Computed values

## AgMgInS₃ (Cm, #8)
r²SCAN results
formation energy: -0.94 eV per atom

## LiCaYF6 (P3)
HISS results
remark: without LO-TO splitting
highest zone-center phonon: 449 cm⁻¹

## InAl₂GaN₂Sb₂ (Pm, #6)
HISS results
density of states within about 0.2 eV of the Fermi level: 0.084 states/eV per atom

## WMoIrPt (Pmmm)
TM results
volume: 14.9 Å³ per atom